Calculated properties

bilayer of PtSSe (S-Pt-Se from the bottom) on GaS midway between AbbA BaC and AbbA CbA stacking, sites lettered from the bottom, anions in capitals, strained to a common lattice | r2SCAN+rVV10 (remark: not checked against measurements) | energy relative to AbbA BaC stacking 15.10 meV per unit cell | interlayer spacing between the facing atomic planes 3.180 Å | electrostatic potential step (vacuum above minus below) 592.4 mV